Simulation summary

filled skutterudite Fe₄SrSb₁₂, Ru substituting for Fe, 25% Ru doping
functional: r2SCAN
net μ_spin per cell: 1.986 μB
maximum atom-resolved spin moment: 1.098 μB

trigonal ordered TlGaSe₁.₅Te₀.₅ [P3m1, no. 156], Mg substituting for Tl (next to 3 Te and 1 Tl), 25% Mg doping
functional: PBE+D3(BJ)
remark: doubtful
net μ_spin per cell: 0.226 μB
maximum atom-resolved spin moment: 0.063 μB

hexagonal ZnS, neutral Zn vacancy, 36-atom supercell
functional: PBEsol
remark: doubtful
net μ_spin per cell: 0.134 μB
maximum atom-resolved spin moment: 0.021 μB

monoclinic B₅NP₄ [Cm, no. 8], neutral B vacancy (site 1 of 5), 30-atom supercell
functional: PBE+D3(BJ)
remark: doubtful
net μ_spin per cell: 0.029 μB
maximum atom-resolved spin moment: 0.008 μB